Calculated properties

At the rev-vdW-DF2 level, the reaction HfCp(NH)Cl* → HfCpNCl* + H* on Hf/N-terminated HfN(100) (remark: this method missed its lab check; the barrier may be too low, as DFT didn't follow the whole path) shows an energy barrier for the surface reaction from the adsorbed initial state of 1.53 eV. According to HSE06 band edges on the r²SCAN+rVV10 line-up, a shorted capacitor of polar (Pca21) ZrO2 (001) between N-ended ZrN(111) electrodes (8 cation planes thick, rock-salt ZrN strained to fit the film, single domain, polarization counted from cubic fluorite) (remark: this method missed its lab check; the electrode is strained by up to 6.2%; an electrode reconstructed; an interface reacted) has a Φ_n (P pointing away from the interface) of 2.49 eV, a Φ_n (P pointing toward the interface) of 1.81 eV, a Φ_p (P pointing away from the interface) of 3.11 eV and a Schottky barrier for holes Φ_Bp (P toward the contact) of 3.79 eV. At the BEEF-vdW on rev-vdW-DF2 geometries level, an ordered monolayer of the carboxylic acid C12H22O2 (R-COOH → RCOO* + ½ H2, R = undec-10-enyl) on bare Ag(111) (remark: not checked against measurements; a small difference, which magnifies errors) shows a differential reaction energy per molecule from 3.97 to 4.63 molecules/nm² (negative = favorable) of -0.6 eV and a differential reaction energy per molecule from 4.63 to 5.56 molecules/nm² (negative = favorable) of 0.4 eV. At the DD-r²SCAN level, C on Al's site next to Ge on Al's site in α-Al2O3 in R-3c (in its lowest form at each charge) (remark: the supercell may bias an open shell's anisotropy; not checked against measurements) shows a strain derivative of the defect formation energy, dE_f/dε, for biaxial tension in the (001) plane, q = +1, E_F at the VBM of 230 meV/% and a strain sensitivity of the charged-state formation energy at the VBM, q = +1, uniaxial tensile stress along [100], signed per unit tensile strain of 81 meV/%.